First-principles data

* Zr(NMe2)4 adsorbed on GaN(0001), with OH on three in four of the top Ga atoms and H2O on the rest, adsorbed as the whole molecule, 0.95 per square nanometre: r²SCAN+rVV10 (remark: the slab has an unscreened polarization field; the surface is metastable, as it has a lower form; at best metastable, as a reacted form is lower in r2SCAN+rVV10) shortest Zr_ads–O_surf bond distance 2.35 Å, smallest H-acceptor separation among surface-donated O-H···N hydrogen bonds 1.71 Å, largest Zr-N bond length change upon adsorption 0.089 Å, largest C-N bond length change upon adsorption 0.020 Å, largest C-H bond length change upon adsorption -0.011 Å